First-principles data

Compound & Space group & Functional & Result \\
\hline
FeNiPt$_4$Ga$_2$ & No. 123 & r²SCAN & enthalpy of formation -0.44 eV atom⁻¹ \\
Ir$_7$Sn$_4$B$_3$ & No. 176 & r²SCAN & worst-axis ρ$_{0λ}$ 34.8 ×10⁻¹⁶ Ω m² \\